clean W(110) surface after addition of 4.7 Cl/nm², recoil ejection of WCl from the surface, kick along the outward normal to the group WCl as a whole with ligands that it shared with its neighbours, which has 10 W-W, 1 W-Cl and 2 Cl-W bonds to the surface and whose W lies 1.83 Å below the highest atom, 0.85 nm² cell at 0 K, one trajectory after a recoil of 13.84 eV
functional: r²SCAN molecular dynamics
change in WCl height from 0 to 158.89 fs: 3.55 Å
change in WCl height from 0 to 201.78 fs: 4.04 Å
change in WCl height from 0 to 255.19 fs: 4.54 Å